Relaxed structures from a DFT study of Al on Sn's site next to Zn on Sn's site in SnO2 (P42/mnm)

They can include metastable forms and reference structures, such as a clean host or a free molecule. Learned potentials proposed many of the starting structures, and made any amorphous part.

A periodic cell (AlO80Sn38Zn, charge -2, net moment 1 μB), relaxed in HSE06:
120
Lattice="9.5091 -4.7546 -6.3757 -4.7546 -9.5091 6.3757 -9.5091 4.7546 -6.3757" pbc="T T T"
O 0.914 -0.879 -11.262
O 1.423 -3.28 -9.575
O -1.472 -1.462 -9.577
Sn -0.007 -0.014 -9.643
O -3.272 1.46 -9.567
O -3.832 -5.678 -7.965
O -0.931 -3.836 -7.97
O 3.8 -3.808 -7.979
Sn -2.382 -2.362 -7.958
Sn 2.357 -2.37 -7.975
O -3.842 -0.9 -7.966
O 0.903 -0.924 -7.994
O -5.687 0.949 -7.977
Al -4.651 -9.414 -6.37
O -3.313 -8.095 -6.372
O -1.457 -6.233 -6.382
O 3.282 -6.202 -6.368
Sn -0.01 -4.764 -6.369
Sn 4.757 -4.751 -6.401
Sn -4.748 -4.742 -6.373
O -3.3 -3.286 -6.374
O 1.44 -3.294 -6.375
O 6.191 -3.27 -6.363
O -1.459 -1.451 -6.373
O -6.216 -1.44 -6.375
Sn -4.774 0.041 -6.369
Sn -0.003 -0.007 -6.37
O -8.029 1.425 -6.367
O -3.284 1.473 -6.381
O -5.621 -8.595 -4.886
O -0.907 -8.597 -4.78
O 3.823 -8.59 -4.772
Sn -7.073 -7.155 -4.794
Sn -2.399 -7.164 -4.796
Sn 7.097 -7.152 -4.79
Sn 2.37 -7.124 -4.777
O -3.85 -5.706 -4.801
O 0.915 -5.67 -4.762
O 5.698 -5.643 -4.788
O -5.705 -3.841 -4.794
O -0.926 -3.84 -4.795
O 3.826 -3.829 -4.79
Sn -7.137 -2.371 -4.785
Sn 2.365 -2.369 -4.778
O -8.61 -0.927 -4.789
O -3.848 -0.896 -4.8
O 0.932 -0.907 -4.766
O -5.681 0.947 -4.757
Sn -7.163 2.411 -4.791
Sn -2.381 -2.36 -4.735
O -3.332 -3.319 -3.255
O -1.475 -10.944 -3.193
Sn 0.012 -9.523 -3.182
Sn 4.755 -9.513 -3.184
O -3.296 -8.073 -3.187
O 1.467 -8.063 -3.186
O 6.2 -8.052 -3.17
O -6.18 -6.208 -3.195
O -1.465 -6.23 -3.202
O 3.315 -6.205 -3.192
Sn -9.498 -4.768 -3.19
Sn -4.725 -4.731 -3.196
Sn -0.042 -4.723 -3.165
Sn 4.757 -4.727 -3.189
O -8.061 -3.293 -3.187
O 1.449 -3.282 -3.183
O -10.976 -1.472 -3.179
O -6.225 -1.447 -3.193
O -1.456 -1.448 -3.21
Sn -9.525 -0.003 -3.193
Sn -4.729 -0.008 -3.169
O -3.272 1.461 -3.188
Sn -0.045 -0.049 -3.101
Zn -2.444 -2.426 -1.654
Sn 2.426 -11.938 -1.577
O 0.938 -10.453 -1.599
O -5.666 -8.599 -1.619
O -0.91 -8.595 -1.59
O 3.838 -8.574 -1.595
Sn -7.092 -7.123 -1.596
Sn -2.376 -7.136 -1.597
Sn 2.382 -7.124 -1.596
O -8.56 -5.672 -1.596
O -3.834 -5.687 -1.591
O 0.926 -5.702 -1.605
O -10.422 -3.846 -1.594
O -5.688 -3.841 -1.592
O -0.904 -3.84 -1.575
Sn -11.917 -2.419 -1.581
Sn -7.123 -2.375 -1.595
Sn 2.327 -2.336 -1.578
O -8.589 -0.918 -1.596
O -3.846 -0.88 -1.58
O 0.908 -0.877 -1.467
O -1.464 -10.959 -0.001
O 3.286 -10.926 -0.008
Sn 0.022 -9.534 -0.001
O -3.296 -8.069 -0.006
O 1.457 -8.057 -0.003
O -10.925 -6.23 0.001
O -6.18 -6.196 0.002
O -1.461 -6.235 0.014
Sn -9.497 -4.764 0.001
Sn -0.02 -4.753 -0.025
Sn -4.709 -4.714 0
O -8.059 -3.292 0
O -3.293 -3.276 0.034
O -1.326 -1.32 0.076
O 0.941 -10.445 1.601
O -5.651 -8.575 1.608
O -0.913 -8.602 1.592
Sn -2.391 -7.162 1.604
Sn -7.099 -7.132 1.595
O -8.564 -5.676 1.597
O -3.83 -5.687 1.606
O -0.917 -3.811 1.585
O -1.459 -10.96 3.197
O -3.312 -8.084 3.197
O -6.192 -6.218 3.203
O -5.62 -8.602 4.91

A periodic cell (AlO80Sn38Zn, charge -3), relaxed in HSE06:
120
Lattice="9.5091 -4.7546 -6.3757 -4.7546 -9.5091 6.3757 -9.5091 4.7546 -6.3757" pbc="T T T"
O 0.924 -0.883 -11.234
O 1.427 -3.295 -9.569
O -1.456 -1.449 -9.561
Sn -0.003 -0.011 -9.635
O -3.274 1.473 -9.559
O -3.827 -5.671 -7.969
O -0.934 -3.845 -7.968
O 3.801 -3.805 -7.971
Sn -2.387 -2.367 -7.978
Sn 2.355 -2.378 -7.972
O -3.844 -0.895 -7.964
O 0.911 -0.925 -7.985
O -5.688 0.952 -7.976
O -3.348 -8.126 -6.372
O -1.466 -6.25 -6.38
O 3.281 -6.199 -6.368
Sn -0.023 -4.775 -6.37
Sn 4.781 -4.757 -6.396
Sn -4.746 -4.741 -6.374
O -3.3 -3.285 -6.378
O 1.432 -3.301 -6.374
O 6.191 -3.252 -6.363
O -1.464 -1.457 -6.376
O -6.213 -1.438 -6.375
Sn -4.769 0.047 -6.369
Sn -0.005 -0.012 -6.37
O -8.019 1.416 -6.366
O -3.28 1.482 -6.379
O -5.621 -8.584 -4.857
Sn 7.184 -7.068 -4.872
O -0.913 -8.608 -4.779
O 3.811 -8.596 -4.771
Sn -7.063 -7.156 -4.788
Sn -2.43 -7.195 -4.808
Sn 2.375 -7.125 -4.778
O -3.848 -5.7 -4.799
O 0.913 -5.678 -4.767
O 5.669 -5.64 -4.769
O -5.696 -3.831 -4.793
O -0.928 -3.848 -4.796
O 3.824 -3.823 -4.793
Sn -7.136 -2.371 -4.785
Sn 2.362 -2.377 -4.779
O -8.608 -0.94 -4.791
O -3.849 -0.891 -4.801
O 0.938 -0.909 -4.772
O -5.683 0.95 -4.758
Sn -7.172 2.412 -4.787
Sn -2.387 -2.366 -4.726
O -1.469 -10.952 -3.187
Sn 0.012 -9.525 -3.182
Sn 4.784 -9.485 -3.192
O -3.295 -8.078 -3.175
O 1.463 -8.063 -3.186
O 6.224 -8.026 -3.21
O -1.469 -6.251 -3.218
O -6.174 -6.191 -3.194
O 3.303 -6.2 -3.189
Sn -9.498 -4.771 -3.189
Sn -4.703 -4.709 -3.19
Sn -0.046 -4.743 -3.169
Sn 4.755 -4.724 -3.19
O -8.061 -3.296 -3.185
O -3.314 -3.299 -3.226
O 1.451 -3.297 -3.187
O -10.979 -1.495 -3.162
O -6.231 -1.443 -3.194
O -1.442 -1.436 -3.23
Sn -9.533 -0.019 -3.191
Sn -4.733 0.001 -3.17
O -3.274 1.475 -3.196
Sn -0.036 -0.042 -3.107
Sn 2.437 -11.936 -1.582
O 0.943 -10.452 -1.6
O -5.66 -8.59 -1.61
O -0.906 -8.598 -1.587
O 3.849 -8.563 -1.599
Sn -7.082 -7.112 -1.595
Sn -2.372 -7.133 -1.597
Sn 2.382 -7.124 -1.594
O -8.559 -5.671 -1.594
O -3.836 -5.695 -1.591
O 0.924 -5.712 -1.598
O -10.427 -3.856 -1.594
O -0.906 -3.869 -1.591
O -5.695 -3.844 -1.592
Sn -11.946 -2.448 -1.566
Sn -7.119 -2.376 -1.593
Zn -2.31 -2.297 -1.559
Sn 2.319 -2.337 -1.581
O -8.591 -0.926 -1.593
O -3.861 -0.873 -1.595
O 0.912 -0.886 -1.492
O -1.464 -10.961 0
O 3.288 -10.919 -0.008
Sn 0.025 -9.541 -0.001
O -3.29 -8.074 -0.005
O 1.467 -8.068 -0.002
O -10.924 -6.238 0.001
O -6.174 -6.183 0.002
O -1.456 -6.241 0.013
Sn -9.502 -4.767 0.002
Sn -4.691 -4.697 0.001
Sn -0.028 -4.737 -0.02
O -8.063 -3.292 0
O -3.3 -3.281 0.042
Al -0.045 -0.054 0.01
O -1.36 -1.359 0.054
O 0.945 -10.445 1.604
O -5.645 -8.568 1.602
O -0.909 -8.605 1.591
Sn -2.386 -7.158 1.605
Sn -7.085 -7.118 1.596
O -8.561 -5.673 1.596
O -3.834 -5.699 1.606
O -0.92 -3.851 1.604
O -1.457 -10.965 3.194
O -3.309 -8.091 3.187
O -6.181 -6.2 3.204
O -5.624 -8.597 4.884

A periodic cell (AlO80Sn38Zn, charge -2, net moment 1 μB), relaxed in DD-r2SCAN (24.3% exact exchange):
120
Lattice="9.4416 -4.7208 -6.343 -4.7208 -9.4416 6.343 -9.4416 4.7208 -6.343" pbc="T T T"
O 0.908 -0.879 -11.205
Sn -0.008 -0.016 -9.595
O 1.411 -3.262 -9.526
O -1.461 -1.453 -9.529
O -3.253 1.446 -9.52
O 0.897 -0.922 -7.954
O -3.805 -5.642 -7.926
O -0.928 -3.809 -7.931
O 3.773 -3.785 -7.94
Sn 2.34 -2.357 -7.936
Sn -2.367 -2.347 -7.918
O -3.814 -0.897 -7.926
O -5.651 0.942 -7.937
O -1.446 -6.188 -6.35
Sn 4.723 -4.722 -6.369
Al -4.618 -9.348 -6.34
O -3.291 -8.041 -6.34
O 3.259 -6.158 -6.336
Sn -4.716 -4.711 -6.342
Sn -0.012 -4.733 -6.338
O -3.28 -3.266 -6.342
O 1.428 -3.276 -6.344
O 6.142 -3.251 -6.331
O -6.173 -1.43 -6.344
O -1.448 -1.441 -6.342
Sn -4.742 0.038 -6.338
Sn -0.004 -0.01 -6.339
O -7.976 1.409 -6.336
O -3.265 1.458 -6.35
O -5.585 -8.535 -4.861
O -0.905 -8.536 -4.756
Sn -7.026 -7.106 -4.771
Sn -2.383 -7.115 -4.772
Sn 2.35 -7.075 -4.753
Sn 7.043 -7.105 -4.766
O -3.823 -5.67 -4.777
O 5.659 -5.607 -4.764
O -5.669 -3.814 -4.77
O -0.923 -3.812 -4.774
O 3.796 -3.803 -4.767
Sn -7.089 -2.356 -4.761
Sn 2.347 -2.356 -4.755
O -8.549 -0.924 -4.765
O -3.82 -0.895 -4.778
Sn -7.112 2.389 -4.768
O 3.79 -8.53 -4.749
O 0.907 -5.632 -4.738
Sn -2.365 -2.345 -4.712
O 0.927 -0.904 -4.743
O -5.643 0.939 -4.733
O -1.463 -10.868 -3.177
Sn 0.01 -9.458 -3.167
Sn 4.718 -9.447 -3.168
O -3.275 -8.02 -3.172
O 1.452 -8.01 -3.171
O 6.152 -7.999 -3.154
O -6.137 -6.165 -3.18
O -1.455 -6.185 -3.187
O 3.291 -6.162 -3.177
Sn -9.433 -4.736 -3.174
Sn -4.696 -4.701 -3.18
Sn -0.047 -4.688 -3.15
Sn 4.721 -4.696 -3.174
O -8.008 -3.273 -3.172
O -3.312 -3.3 -3.24
O 1.435 -3.264 -3.168
O -10.899 -1.461 -3.164
O -6.18 -1.438 -3.178
O -1.444 -1.437 -3.196
Sn -9.459 -0.005 -3.177
Sn -4.693 -0.014 -3.153
O -3.253 1.446 -3.173
Sn -0.043 -0.049 -3.086
Sn 2.405 -11.854 -1.57
O 0.931 -10.383 -1.592
O -5.629 -8.539 -1.612
O -0.907 -8.535 -1.583
O 3.807 -8.514 -1.588
Sn -7.044 -7.075 -1.589
Sn -2.36 -7.088 -1.591
Sn 2.362 -7.075 -1.589
O -3.808 -5.653 -1.584
O 0.916 -5.663 -1.599
O -8.499 -5.636 -1.589
O -10.352 -3.819 -1.588
O -5.654 -3.816 -1.585
O -0.905 -3.808 -1.567
Sn -11.834 -2.403 -1.574
Sn -7.074 -2.36 -1.588
Zn -2.428 -2.412 -1.647
Sn 2.31 -2.323 -1.571
O -8.527 -0.915 -1.589
O -3.814 -0.882 -1.572
O 0.904 -0.875 -1.461
O -1.452 -10.883 -0.003
O 3.262 -10.849 -0.009
Sn 0.02 -9.469 -0.002
O -3.276 -8.016 -0.008
O 1.442 -8.003 -0.004
O -10.846 -6.188 0
O -6.137 -6.154 0.001
O -1.451 -6.191 0.013
Sn -9.432 -4.732 0
Sn -4.68 -4.685 -0.001
Sn -0.024 -4.719 -0.025
O -8.006 -3.272 -0.001
O -3.275 -3.259 0.034
O -1.32 -1.316 0.07
O 0.935 -10.375 1.592
O -5.613 -8.514 1.599
O -0.911 -8.542 1.582
Sn -7.052 -7.084 1.586
Sn -2.376 -7.113 1.594
O -3.804 -5.651 1.597
O -8.502 -5.64 1.587
O -0.913 -3.783 1.577
O -1.447 -10.884 3.179
O -3.291 -8.03 3.179
O -6.149 -6.174 3.186
O -5.583 -8.539 4.882

A periodic cell (AlO80Sn38Zn, charge -3), relaxed in DD-r2SCAN (24.3% exact exchange):
120
Lattice="9.4416 -4.7208 -6.343 -4.7208 -9.4416 6.343 -9.4416 4.7208 -6.343" pbc="T T T"
O 0.92 -0.881 -11.173
Sn -0.005 -0.013 -9.585
O 1.414 -3.277 -9.519
O -1.446 -1.439 -9.512
O -3.257 1.459 -9.51
O -3.802 -5.634 -7.928
O -0.933 -3.818 -7.927
O 3.773 -3.782 -7.93
Sn -2.373 -2.352 -7.938
Sn 2.337 -2.365 -7.932
O -3.818 -0.893 -7.923
O 0.904 -0.923 -7.944
O -5.653 0.944 -7.936
Sn 4.748 -4.729 -6.364
O -3.33 -8.073 -6.339
O -1.458 -6.207 -6.348
O 3.257 -6.155 -6.335
Sn -4.716 -4.709 -6.342
Sn -0.026 -4.744 -6.338
O -3.281 -3.266 -6.346
O 1.418 -3.282 -6.342
O 6.142 -3.233 -6.331
O -6.172 -1.427 -6.343
O -1.454 -1.447 -6.344
Sn -4.738 0.045 -6.337
Sn -0.007 -0.014 -6.337
O -7.967 1.401 -6.334
O -3.262 1.469 -6.347
O -5.585 -8.52 -4.829
O -0.913 -8.547 -4.755
Sn -7.017 -7.106 -4.765
Sn -2.417 -7.146 -4.783
Sn 2.354 -7.075 -4.753
Sn 7.132 -7.018 -4.849
O -3.823 -5.664 -4.775
O -5.661 -3.804 -4.768
O -0.928 -3.82 -4.774
O 3.794 -3.797 -4.77
Sn -7.089 -2.355 -4.761
Sn 2.344 -2.364 -4.755
O -8.55 -0.935 -4.767
O -3.822 -0.89 -4.778
Sn -7.122 2.39 -4.763
O 3.778 -8.534 -4.748
O 0.903 -5.64 -4.742
O 5.629 -5.605 -4.743
Sn -2.373 -2.351 -4.702
O 0.931 -0.907 -4.748
O -5.646 0.942 -4.733
O -1.457 -10.877 -3.17
Sn 0.008 -9.459 -3.166
Sn 4.746 -9.419 -3.177
O -3.275 -8.024 -3.157
O 1.447 -8.008 -3.17
O 6.175 -7.972 -3.194
O -1.46 -6.205 -3.202
O 3.277 -6.154 -3.173
O -6.133 -6.147 -3.177
Sn -9.434 -4.738 -3.173
Sn -4.675 -4.68 -3.173
Sn -0.052 -4.707 -3.153
Sn 4.718 -4.693 -3.174
O -8.009 -3.275 -3.169
O -3.296 -3.28 -3.211
O 1.436 -3.279 -3.171
O -6.187 -1.432 -3.179
O -1.432 -1.425 -3.216
Sn -9.468 -0.02 -3.175
Sn -4.698 -0.005 -3.154
O -3.256 1.461 -3.18
O -10.902 -1.485 -3.146
Sn -0.036 -0.042 -3.091
Sn 2.414 -11.851 -1.574
O 0.935 -10.381 -1.593
O -5.624 -8.529 -1.601
O -0.904 -8.537 -1.579
O 3.816 -8.501 -1.591
Sn -7.035 -7.063 -1.587
Sn -2.357 -7.084 -1.589
Sn 2.36 -7.073 -1.586
O -3.811 -5.659 -1.583
O 0.912 -5.672 -1.591
O -8.499 -5.633 -1.586
O -10.359 -3.829 -1.586
O -5.661 -3.817 -1.584
O -0.908 -3.837 -1.584
Sn -11.866 -2.433 -1.559
Sn -7.071 -2.36 -1.586
Zn -2.297 -2.283 -1.552
Sn 2.302 -2.325 -1.573
O -8.532 -0.923 -1.585
O -3.83 -0.876 -1.588
O 0.909 -0.882 -1.487
O -1.453 -10.885 -0.001
O 3.261 -10.84 -0.008
Sn 0.022 -9.475 -0.001
O -3.27 -8.02 -0.006
O 1.451 -8.014 -0.003
O -10.846 -6.196 0.001
O -1.447 -6.195 0.013
O -6.132 -6.139 0.002
Sn -9.438 -4.734 0.001
Sn -4.663 -4.668 0
Sn -0.035 -4.701 -0.02
O -8.012 -3.271 0
O -3.281 -3.261 0.043
Al -0.042 -0.05 0.008
O -1.349 -1.347 0.054
O 0.938 -10.374 1.595
O -5.609 -8.506 1.593
O -0.908 -8.544 1.582
Sn -7.038 -7.069 1.588
Sn -2.372 -7.109 1.596
O -3.81 -5.663 1.597
O -8.501 -5.635 1.588
O -0.919 -3.822 1.598
O -1.446 -10.889 3.176
O -3.29 -8.036 3.169
O -6.14 -6.154 3.187
O -5.587 -8.532 4.856

A periodic cell (AlO80Sn38Zn, charge -2, net moment 1 μB), relaxed in r2SCAN:
120
Lattice="9.5192 -4.7596 -6.4013 -4.7596 -9.5192 6.4013 -9.5192 4.7596 -6.4013" pbc="T T T"
O 0.908 -0.889 -11.313
Sn -0.009 -0.017 -9.679
O 1.421 -3.289 -9.614
O -1.471 -1.463 -9.616
O -3.276 1.46 -9.606
O -3.836 -5.685 -7.999
O -0.936 -3.843 -8.003
O 3.805 -3.816 -8.013
Sn -2.388 -2.369 -7.994
Sn 2.358 -2.378 -8.009
O -3.846 -0.904 -7.999
O 0.904 -0.929 -8.026
O -5.695 0.95 -8.011
Al -4.677 -9.445 -6.397
O -3.331 -8.117 -6.398
O -1.462 -6.244 -6.409
O 3.285 -6.209 -6.395
Sn -0.014 -4.774 -6.396
Sn 4.764 -4.76 -6.428
Sn -4.755 -4.748 -6.401
O -3.306 -3.292 -6.399
O 1.438 -3.303 -6.402
O 6.19 -3.27 -6.39
O -1.462 -1.456 -6.4
O -6.224 -1.441 -6.402
Sn -4.779 0.039 -6.396
Sn -0.006 -0.011 -6.397
O -8.035 1.416 -6.394
O -3.289 1.472 -6.408
O -5.632 -8.611 -4.91
O -0.914 -8.609 -4.801
O 3.824 -8.599 -4.794
Sn -7.085 -7.163 -4.814
Sn -2.408 -7.178 -4.819
Sn 2.37 -7.132 -4.797
Sn 7.12 -7.146 -4.827
O -3.855 -5.714 -4.821
O 0.913 -5.679 -4.782
O 5.704 -5.65 -4.808
O -5.712 -3.844 -4.813
O -0.932 -3.846 -4.816
O 3.828 -3.835 -4.811
Sn -7.147 -2.375 -4.805
Sn -2.386 -2.366 -4.753
Sn 2.365 -2.377 -4.798
O -8.621 -0.933 -4.809
O -3.851 -0.901 -4.821
O 0.932 -0.913 -4.786
O -5.686 0.946 -4.775
Sn -7.171 2.405 -4.811
O -3.331 -3.318 -3.254
O -1.48 -10.957 -3.207
Sn 0.009 -9.535 -3.197
Sn 4.763 -9.519 -3.2
O -3.304 -8.088 -3.202
O 1.465 -8.075 -3.2
O 6.21 -8.057 -3.195
O -6.184 -6.216 -3.211
O -1.47 -6.239 -3.218
O 3.317 -6.212 -3.207
Sn -9.512 -4.774 -3.203
Sn -4.728 -4.734 -3.209
Sn -0.049 -4.73 -3.179
Sn 4.761 -4.734 -3.203
O -8.073 -3.299 -3.201
O 1.445 -3.291 -3.196
O -10.991 -1.479 -3.19
O -1.46 -1.454 -3.216
O -6.23 -1.45 -3.207
Sn -9.539 -0.008 -3.206
Sn -4.73 -0.014 -3.182
O -3.276 1.459 -3.202
Sn -0.047 -0.052 -3.116
Sn 2.425 -11.95 -1.585
O 0.937 -10.467 -1.608
O -5.674 -8.609 -1.626
O -0.915 -8.606 -1.598
O 3.842 -8.582 -1.604
Sn -7.099 -7.13 -1.603
Sn -2.381 -7.146 -1.605
Sn 2.382 -7.133 -1.603
O -8.569 -5.681 -1.604
O -3.84 -5.698 -1.599
O 0.921 -5.711 -1.614
O -10.439 -3.853 -1.601
O -5.699 -3.848 -1.599
O -0.916 -3.838 -1.582
Sn -11.938 -2.428 -1.585
Sn -7.132 -2.38 -1.602
Zn -2.429 -2.414 -1.65
Sn 2.329 -2.344 -1.585
O -8.599 -0.923 -1.603
O -3.84 -0.891 -1.586
O 0.904 -0.884 -1.469
O -1.467 -10.973 -0.002
O 3.288 -10.937 -0.009
Sn 0.02 -9.547 -0.002
O -3.303 -8.083 -0.007
O 1.457 -8.069 -0.004
O -10.937 -6.241 0
O -6.185 -6.201 0.002
O -1.464 -6.244 0.012
Sn -9.51 -4.772 0
Sn -0.025 -4.758 -0.026
Sn -4.711 -4.717 -0.001
O -8.072 -3.298 -0.001
O -3.293 -3.276 0.023
O -1.323 -1.32 0.064
O 0.94 -10.459 1.608
O -5.659 -8.586 1.614
O -0.919 -8.613 1.597
Sn -2.396 -7.172 1.61
Sn -7.106 -7.139 1.6
O -8.573 -5.685 1.603
O -3.835 -5.696 1.61
O -0.919 -3.819 1.59
O -1.464 -10.973 3.209
O -3.321 -8.099 3.21
O -6.195 -6.225 3.216
O -5.631 -8.616 4.932

A periodic cell (AlO80Sn38Zn, charge -3), relaxed in r2SCAN:
120
Lattice="9.5192 -4.7596 -6.4013 -4.7596 -9.5192 6.4013 -9.5192 4.7596 -6.4013" pbc="T T T"
O 0.921 -0.886 -11.285
Sn -0.005 -0.013 -9.675
O 1.424 -3.302 -9.608
O -1.46 -1.451 -9.601
O -3.28 1.471 -9.597
O -3.833 -5.679 -8.001
O -0.941 -3.85 -8
O 3.804 -3.813 -8.003
Sn -2.393 -2.371 -8.011
Sn 2.355 -2.384 -8.005
O -3.85 -0.899 -7.996
O 0.91 -0.93 -8.018
O -5.699 0.953 -8.01
O -3.36 -8.143 -6.397
O -1.471 -6.259 -6.407
O 3.284 -6.206 -6.394
Sn -0.027 -4.782 -6.396
Sn 4.787 -4.767 -6.423
Sn -4.754 -4.747 -6.401
O -3.307 -3.291 -6.402
O 1.429 -3.308 -6.4
O 6.192 -3.257 -6.389
O -1.468 -1.46 -6.401
O -6.223 -1.439 -6.401
Sn -4.778 0.047 -6.395
Sn -0.007 -0.015 -6.396
O -8.03 1.412 -6.392
O -3.286 1.482 -6.405
O -5.628 -8.596 -4.882
Sn 7.19 -7.075 -4.896
O -0.919 -8.618 -4.799
O 3.811 -8.605 -4.792
Sn -7.072 -7.166 -4.808
Sn -2.437 -7.205 -4.829
Sn 2.373 -7.133 -4.797
O -3.854 -5.708 -4.818
O 0.91 -5.685 -4.785
O 5.674 -5.65 -4.788
O -0.936 -3.851 -4.817
O -5.705 -3.835 -4.811
O 3.825 -3.829 -4.815
Sn -7.147 -2.374 -4.804
Sn 2.362 -2.383 -4.799
O -8.622 -0.943 -4.812
O -3.854 -0.896 -4.821
O 0.936 -0.914 -4.79
O -5.691 0.95 -4.775
Sn -7.182 2.412 -4.806
Sn -2.393 -2.37 -4.743
O -1.473 -10.965 -3.2
Sn 0.009 -9.537 -3.195
Sn 4.786 -9.496 -3.206
O -3.302 -8.091 -3.188
O 1.461 -8.074 -3.199
O 6.227 -8.036 -3.226
O -1.473 -6.257 -3.232
O -6.181 -6.199 -3.208
O 3.304 -6.205 -3.202
Sn -9.511 -4.777 -3.202
Sn -4.71 -4.716 -3.202
Sn -0.054 -4.746 -3.18
Sn 4.757 -4.731 -3.203
O -8.074 -3.301 -3.199
O -3.318 -3.301 -3.228
O 1.447 -3.303 -3.199
O -10.993 -1.499 -3.174
O -6.239 -1.444 -3.207
O -1.449 -1.442 -3.233
Sn -9.547 -0.021 -3.205
Sn -4.736 -0.005 -3.181
O -3.279 1.472 -3.209
Sn -0.039 -0.045 -3.119
Sn 2.436 -11.95 -1.589
O 0.943 -10.467 -1.608
O -5.669 -8.601 -1.617
O -0.911 -8.608 -1.594
O 3.85 -8.571 -1.606
Sn -7.091 -7.12 -1.602
Sn -2.377 -7.142 -1.604
Sn 2.38 -7.131 -1.601
O -8.568 -5.679 -1.601
O -3.843 -5.705 -1.598
O 0.918 -5.718 -1.605
O -10.443 -3.862 -1.601
O -5.707 -3.851 -1.599
O -0.92 -3.864 -1.598
Sn -11.964 -2.454 -1.572
Sn -7.13 -2.38 -1.6
Zn -2.315 -2.301 -1.565
Sn 2.319 -2.342 -1.587
O -8.602 -0.929 -1.599
O -3.857 -0.885 -1.602
O 0.911 -0.886 -1.493
O -1.467 -10.974 -0.001
O 3.287 -10.928 -0.008
Sn 0.023 -9.554 -0.001
O -3.297 -8.086 -0.006
O 1.464 -8.079 -0.003
O -10.935 -6.248 0.001
O -6.181 -6.19 0.002
O -1.46 -6.247 0.013
Sn -9.515 -4.774 0.001
Sn -4.698 -4.703 0
Sn -0.035 -4.74 -0.022
O -8.077 -3.297 0
O -3.304 -3.282 0.031
O -1.363 -1.361 0.045
Al -0.046 -0.053 0.008
O 0.945 -10.46 1.61
O -5.654 -8.579 1.609
O -0.914 -8.615 1.596
Sn -2.391 -7.168 1.611
Sn -7.095 -7.127 1.602
O -8.571 -5.681 1.603
O -3.84 -5.708 1.612
O -0.928 -3.855 1.61
O -1.46 -10.978 3.206
O -3.318 -8.103 3.199
O -6.189 -6.207 3.217
O -5.63 -8.607 4.908
